Compound  Space group  Theory  Theoretical energy gap [eV]
CsUTaO6  No. 62  r2SCAN  2.15